LiCrTiO4 (lithium chromium titanate) [Imma], neutral Cr vacancy, 28-atom cell | DFT-PBEsol | mean outward shift of the defect site's first shell of neighbours: 0.161 Å | largest shift of a host atom: 0.235 Å
Zr3Si3N8 [R3], neutral N vacancy (next to 3 Si), 28-atom cell | DFT-r2SCAN | mean outward shift of the defect site's first shell of neighbours: 0.055 Å | largest shift of a host atom: 0.157 Å
Ga4TeSe2S [P3m1], neutral Ga on the S site, 32-atom cell | PBE+D3(BJ) | mean outward shift of the defect site's first shell of neighbours: 0.078 Å | largest shift of a host atom: 0.143 Å
Hf3ZrSe6Te2 [Pm], neutral Se vacancy (site 1 of 6), 24-atom cell | PBE+D3(BJ) | mean outward shift of the defect site's first shell of neighbours: 0.061 Å | largest shift of a host atom: 0.080 Å